Computed values

formula  case  theory  remark  EB(Si 2p3/2) (adsorbate-free surface E_vac = 0, calibrated to one experimental line) [eV]  silicon 2p3/2 core-electron binding energy shift (ΔCEBE) from the same level in the substrate [eV]  Si 2p3/2 BE shift from the substrate line (initial-state part only) [eV]  relaxation contribution to the Si 2p3/2 chemical shift with respect to the substrate peak [eV]
bare Si(100), with buckled dimers (p(2×2))  surface Si atom (bonded to 3 Si, and to O of the adsorbate; 0.5 Å below the adsorbate-free surface's top heavy atom) beside intact adsorbed W(CO)6, coverage 0.85 per nm²  r2SCAN ΔSCF on r2SCAN+rVV10 geometries  its lab check passed, but had no case like this; at best metastable, as a reacted form is lower  104.90  0.65  0.55  0.10